First-principles data

ZrMoN2 (P4/mmm) was studied in MACE-MPA-0 (machine-learned potential), where its shear modulus (Hill average) equals 91.29 GPa, its Young's modulus (Hill average) equals 247.3 GPa, its elastic constant C11 equals 395.7 GPa, its elastic constant C12 equals 289.7 GPa, its elastic constant C13 equals 155.2 GPa and its elastic constant C33 equals 552.9 GPa.

Within r2SCAN meta-GGA, AlB2-type HfB2 (P6/mmm, hexagonal) (+3% uniaxial strain along [1-100]) is found to have a mean transverse strain of -0.456 %.

Within PET-MAD-S 1.6 (machine-learned potential), Ta5W2 (R-3m, rhombohedral) (remark: without LO-TO splitting) is found to have a highest zone-center phonon of 151 cm⁻¹.

CBrAs (R3m, rhombohedral) (-1.5% biaxial strain in the (0001) plane) was studied in r2SCAN+D3(BJ) (remark: doubtful), where its electron effective mass equals 1.83 electron masses.